{"formula": "Al3 As4 B1", "sg": "P3m1", "case": "point defect C_As (site 4 of 4), 1 in 16", "xc": "PBEsol", "substitution energy [eV]": 1.07}
{"formula": "Cd4Hg2S5Se", "sg": "Cm", "case": "Te substituting for S (site 1 of 5), 1 in 15", "xc": "optB88-vdW", "remark": "doubtful: it includes the strain energy of another functional's geometry", "substitution energy [eV]": 0.80}
{"formula": "AlBN2", "case": "substitutional Zn impurity at the B site in a sheet, sublattice concentration 1/8", "xc": "LDA", "remark": "doubtful", "substitution energy [eV]": 3.75}
{"formula": "Hf1 S2 Te2 W1", "sg": "P-6m2", "case": "point defect Bi_Te, 1 in 8", "xc": "LDA", "remark": "doubtful: it includes the strain energy of another functional's geometry", "substitution energy [eV]": 1.33}
{"formula": "In3Ga2AlN6", "sg": "Cm", "case": "C substituting for N (next to 3 Ga and 1 In), 1 in 18", "xc": "PBE", "substitution energy [eV]": 3.09}
{"formula": "Ca1 In2 Si2", "sg": "P2", "case": "point defect Sb_Si (5-fold site), 1 in 12", "xc": "PBEsol", "substitution energy [eV]": -0.52}
{"formula": "fluorite-type CoSi2", "sg": "Fm-3m", "case": "Pt substituting for Co, 1 in 8", "xc": "r²SCAN+rVV10", "substitution energy [eV]": -0.15}
{"formula": "ordered In0.5Al0.5P", "sg": "P1", "case": "point defect Sn_Al (site 4 of 4), 1 in 8", "xc": "PET-OMat-S+D3(BJ) (machine-learned potential)", "substitution energy [eV]": 1.31}
{"formula": "ScNi2", "sg": "Fd-3m", "case": "Fe substituting for Ni, 1 in 16", "xc": "PBEsol", "substitution energy [eV]": 0.60}
{"formula": "C3 Si1", "sg": "P3m1", "case": "point defect In_Si, 1 in 9", "xc": "LAK", "remark": "doubtful: it includes the strain energy of another functional's geometry", "substitution energy [eV]": 6.47}
{"formula": "Nb", "sg": "Im-3m", "case": "substitutional vanadium, 1 in 32", "xc": "PET-OMat-S (machine-learned potential)", "substitution energy [eV]": 0.28}
{"formula": "Al2 As1 Ga2 N3", "sg": "P3m1", "case": "point defect Zn_Ga (4-fold site), 1 in 8", "xc": "MACE-MPA-0 (machine-learned potential)", "substitution energy [eV]": 0.02}
{"formula": "ordered Mg0.5Cd0.25Zn0.25O", "sg": "P4mm", "case": "point defect Cl_O (next to 1 Cd, 1 Mg and 4 Zn), 1 in 16", "xc": "PBE", "substitution energy [eV]": 2.68}
{"formula": "C1 N2 Nb3", "sg": "P-6m2", "case": "point defect W_Nb (next to 3 C and 3 N), 1 in 12", "xc": "PW91", "remark": "doubtful: it includes the strain energy of another functional's geometry", "substitution energy [eV]": 0.54}
{"formula": "S1 Te2", "sg": "C2", "case": "point defect As_Te, 1 in 16", "xc": "PBEsol", "substitution energy [eV]": 0.20}
{"formula": "C1 N1 Zr3", "sg": "R3c", "case": "point defect O_C, 1 in 6", "xc": "r2SCAN", "substitution energy [eV]": -4.13}